Calculated properties

## Sr9Cu6Hf7O20S6 in P2/m, element: Cu, temperature: 600, vacancies: 0
PET-MAD corrected by r2SCAN+U, by classical dynamics results
log10 of Cu's tracer diffusion coefficient (or its upper limit) at 600 K in the perfect crystal, in dynamics under a potential corrected by DFT: -5.40 cm²/s
log10 of Cu's ionic conductivity (or its upper limit) at 600 K in the perfect crystal, in dynamics under a potential corrected by DFT: -0.75 S/cm
activation energy of Cu's diffusion in the perfect crystal, in dynamics under a potential corrected by DFT: 0.20 eV

## Ba3Sr3Cu6Mn4O8S6 in P1, element: Cu, temperature: 600, vacancies: 0
PET-OMat corrected by r2SCAN+U, by classical dynamics results
log10 of Cu's tracer diffusion coefficient (or its upper limit) at 600 K in the perfect crystal, in dynamics under a potential corrected by DFT: -5.08 cm²/s
activation energy of Cu's diffusion in the perfect crystal, in dynamics under a potential corrected by DFT: 0.13 eV